| formula | method | remark | shortest interfacial Ni–Al bond, adsorbate Ni to surface Al [angstrom] | shortest interfacial C–Al bond, adsorbate C to surface Al [angstrom] | d_max(Ni-C) within the adsorbate [angstrom] | d_max(C-C) within the adsorbate [angstrom] |
|---|---|---|---|---|---|---|
| Ni(CH₂CHCH₂)₂* on Al-terminated Ni₂Al₃(101̄1) | rev-vdW-DF2 | some starts fell apart, so it may be short-lived | 2.33 | 2.08 | 2.25 | 1.47 |